Calculated properties

| compound | space group | system | theory | remark | result |
|---|---|---|---|---|---|
| clean Ru(0001) surface | - | surface Ru atom (bonded to 9 Ru, and to Cl of the adsorbate; level with the adsorbate-free surface's top heavy atom; one of 3 alike) beside reacted AlMeCl2 (split into CH3AlCl (on Ru) and Cl (on Ru)), coverage = 0.99/nm2 | RPBE ΔSCF on r²SCAN+rVV10 geometries | its lab check passed, but had no case like this; other products may be lower | Fermi-referenced Ru 3d5/2 XPS binding energy calibrated to a single measured peak 279.75 eV; Ru 3d5/2 relative binding energy (substrate line set to zero) -0.25 eV |
| clean Cu(111) surface | - | triethylaluminium adsorbed, supercell area of 0.88 nm² | transition-state theory on r²SCAN+rVV10 | crowded by its periodic images | Arrhenius activation energy for molecular desorption (250 °C) 1.41 eV; log10 of the pre-exponential factor for molecular desorption in s⁻¹ at 250 °C 18.4; base-10 logarithm of the rate constant for desorption of the intact molecule in s⁻¹ at 150 °C 1.6; base-10 logarithm of the rate constant for desorption of the intact molecule in s⁻¹ at 250 °C 4.8; base-10 logarithm of the rate constant for desorption of the intact molecule in s⁻¹ at 350 °C 7.0; base-10 logarithm of the rate constant for desorption of the intact molecule in s⁻¹ at 450 °C 8.5 |
| Si-I | - | Zn_Si-Fᵢ pair, charge -1, atom: F with 1 Si at 1.63 Å and 1 Zn at 2.06 Å, part of the defect | HSE06 ΔSCF on r²SCAN geometries | such values missed their lab check, which had only other elements; one k-point can split like atoms by about 0.3 eV | F 1s binding energy minus that of interstitial fluorine in charge state +1 -2.36 eV |
| otherwise H-terminated 4H-SiC(000-1) | - | reaction SiH2(g) → SiH2* (addition to dangling bonds; one Si atom bonds to the bare site) at a bare C atom, H bonded to a neighbouring C, A = 0.98 nm² per cell | r²SCAN+rVV10 | a structure isn't fully relaxed | ZPE correction to the reaction energy, separated reactants → product 0.14 eV |
| wet-etch step in which aqueous OH⁻ breaks the Si-H bond of SiGe (modeled as the cluster Si(GeH₃)₂(SiH₃)-H) | - | 3 extra explicit H2O, [etchant] = 1 M, associative alternative to the lowest pathway found | ωB97M-V/SMD//B3LYP-D4 | this method missed its lab check | largest free energy barrier at 25 °C measured from the reactants or any preceding minimum 81.6 kJ mol⁻¹ |
| 2H-WSe₂ | P6₃/mmc | Mo_W-Va_Se pair, 2H polytype, at the measured lattice, charge 0, atom: Se with 1 Mo at 2.49 Å and 2 W at 2.49 Å, 2.5 Å from the defect | PBEsol ΔSCF on r²SCAN geometries | such values missed their lab check, which had only other elements | binding-energy shift of the Se 3d photoemission peak from its position in the defect-free material -0.12 eV |
| amorphous InGaZnO4 (cooled at 270 K/ps) | - | Ga atom (bonded to 4 O; 3.83 Å from the defect) at an O vacancy holding two H (charge 0; as two H on metals; the missing O was bonded to 2 In and 1 Ga; nearest metals Ga at 1.8 Å, In at 2.3 Å, Zn at 2.8 Å, In at 2.9 Å and Zn at 3.5 Å) | r2SCAN meta-GGA | not checked against measurements; a learned potential made the glass; includes a lasting rearrangement of the glass; with the core hole its sign may differ | initial-state ΔBE(Ga 1s) vs. the Ga mean in the defect-free film -0.13 eV; initial-state ΔBE(Ga 1s) vs. the same atom without the defect -0.12 eV |
| non-crystalline In₂O₃ | - | In atom (neighbours O at 2.04, 2.08, 2.19, 2.19 and 2.33 Å; nearest metal In at 3.17 Å; 2.91 Å from the defect) at interstitial H (charge +1; as a hydroxyl; nearest metals In at 2.6 Å, In at 2.8 Å, In at 2.9 Å, In at 3.2 Å and In at 3.3 Å) | LAK ΔSCF on r²SCAN geometries | not checked against measurements; a learned potential made the glass; without the cell's charged background, about 0.2 eV higher per unit of positive charge | In 3d core-level shift (CLS) from the mean In binding energy in the pristine film 0.08 eV |
| ruthenium atom replacing platinum in a free-standing 1T-PtS₂ monolayer | - | - | dielectric-dependent range-separated hybrid r²SCAN | - | thermodynamically stable charge state with the Fermi level at mid-gap 0.00 e; highest accessible stable charge state q 1 e; minimum stable defect charge q_min -1 e |
| α-Al₂O₃ | - | Cl_O-Oᵢ pair, most stable geometry for each charge state | HSE06 hybrid DFT | not checked against measurements | (+1/-1) charge transition level above the VBM at -1.5% hydrostatic volume change 3.822 eV; (+1/-1) charge transition level above the VBM at +1.5% hydrostatic volume change 3.818 eV; (+1/-1) charge transition level above the VBM at -2% biaxial strain in the (001) plane 3.759 eV; (+1/-1) charge transition level above the VBM at +2% biaxial strain in the (001) plane 3.646 eV; (+1/-1) charge transition level above the VBM at -1% strain under uniaxial stress along [100], most favorable defect orientation 3.841 eV; (+1/-1) charge transition level above the VBM at +1% strain under uniaxial stress along [100], most favorable defect orientation 3.826 eV |
| tetragonal (P42/nmc) Hf0.5Zr0.5O2 with Ba on 6.25% of the cation sites and compensating vacancies on 3.12% of the O sites | - | clamped to the polar phase's (111) plane at -2% biaxial strain, in its own lowest orientation, one quasi-random Hf15Zr15Ba2O62 cell | DFT-LDA | the same calculation in r2SCAN+rVV10 missed its lab check; the tetragonal cell is distorted, and is tetragonal only on average | mean static relative permittivity at constant strain 25.7; clamped out-of-plane static dielectric constant, with the fourfold axis tilted about 55° from the normal 27.0; lowest principal low-frequency permittivity at constant strain, electronic plus ionic 24.1; ε2^S (static, ε1^S ≤ ε2^S ≤ ε3^S, principal values) 25.1; greatest principal value of the static relative permittivity tensor at zero strain change 27.8 |
| Cl-transfer step from adsorbed Al(CH₃)₂Cl to the Ni(111) surface, Al(CH₃)₂Cl* → Al(CH₃)₂* + Cl* | - | - | harmonic transition-state theory on RPBE//rev-vdW-DF2 | the path may not begin at the reactant's pose; it probably has a faster way to split | log10 kb (s⁻¹ per site, unit coverages) at 300 °C 10.6; log10 of the reactive sticking coefficient at 300 °C -3.9 |
| bare NiAl(110) | - | C atom (bonded to 3 H and O) of intact adsorbed SiMe3(OMe), coverage 1.08 per nm² | RPBE ΔSCF on r²SCAN+rVV10 geometries | its lab check passed, but had no case like this; the hole is probably overscreened in this small cell | Fermi-referenced C 1s XPS binding energy calibrated to a single measured peak 286.45 eV |
| amorphous In-Ga-Zn oxide (In:Ga:Zn = 1:3:6) | - | In atom (with a share of the trapped electrons; neighbours O at 2.12, 2.19, 2.27 and 2.44 Å; nearest metal Zn at 3.04 Å; 2.59 Å from the defect) at interstitial H (charge -1; as a hydroxyl; nearest metals Zn at 2.5 Å, Ga at 2.5 Å, In at 2.6 Å, Zn at 2.6 Å and Zn at 2.9 Å) | HSE06 on r²SCAN geometries | such values missed their lab check, which had only other elements; a learned potential made the glass; metals trap two of the electrons, and in HSE06 such forms are almost never as stable as charge +1; includes a lasting rearrangement of the glass | ¹¹⁵In NMR quadrupolar coupling parameter C_Q -210 MHz; electric field gradient asymmetry parameter 0.40 |
| clean amorphous HfO₂ surface | - | etch step *Hf + *OH + HF(g) → *Hf-F + H2O(g) (HF turning OH into H2O; once the site has reacted with 1 HF), cell area 1.19 nm² | transition-state theory on HSE06-D3(BJ)//r²SCAN+rVV10 | not checked against measurements; one patch of a glass that a learned potential made; the products lie above the transition state | log10 of the rate per empty site in s⁻¹ for gas-phase reactant at 1 Torr crossing the barrier at 600 °C 4.3; log10 k_ads→TS (s⁻¹) at 25 °C, adsorbed state as reactant 10.2; log10 k_ads→TS (s⁻¹) at 250 °C, adsorbed state as reactant 11.2; log10 k_ads→TS (s⁻¹) at 600 °C, adsorbed state as reactant 11.6 |
| bare W(110) | - | H2O adsorbed on a full inhibitor layer of hexafluoroacetylacetone (enol) (bound by Hhfac → C5HO2F6* + ½ H2; 2.0 per nm²), 1.48 nm² cell | r²SCAN+rVV10 | this method missed its lab check on layers' densities and losses | molecular ΔE_ads (negative for binding) -1.13 eV |